Computed values

Calculations on V2O3 (C2/c) (gap: own, wavelength: 589, thickness: 500) with r2SCAN+U with independent particles and r2SCAN+U's gap, at long wavelengths yield an independent-particle refractive index in the long-wavelength limit of 2.77 and a Δn(ω→0) in the IPA of 0.513.